First-principles data

TeOCl2 (Pca21) / rVV10 / density: 3.954 g cm⁻³ / mean nearest-neighbor separation: 2.189 Å / a-axis length: 6.878 Å / b: 9.059 Å / length of lattice vector c: 5.782 Å / avg. 1NN shell distance (Cl site): 2.461 Å
K2YInO4 (P2/m) / vdW-DF-cx / volume per atom: 15 Å³/atom
hexagonal Os₂B₃ (P6₃/mmc) / hybrid DFT (HSE06) / density of electronic states g(E) within roughly 0.2 eV on either side of the Fermi level: 0.118 states/eV per atom
orthorhombic LiKO (Cmce) / N12 / calculated minimum direct band gap: 2.721 eV
SnSi4C5 (Imm2) / DD-r2SCANH / calculated bandgap energy: 2.0 eV
monoclinic InScK₂O₄ (P2/m) / GW (G0W0@HSE06) / calculated minimum direct band gap: 5.497 eV
KCoSe2 (R3m) / DFT (r2SCAN) / density: 4.999 g cm⁻³ / mean nearest-neighbor separation: 2.631 Å / a-axis length: 3.669 Å / length of lattice vector c: 21.88 Å / average distance from the Co site to its 6 nearest neighbors: 2.436 Å
rhombohedral V₂O₃, ε = +2.4% along [0001], all other strain components zero / DFT-PBEsol (remark: doubtful) / strain energy Es: 7.094 meV atom⁻¹ / uniaxial stress (tension positive): 10.06 GPa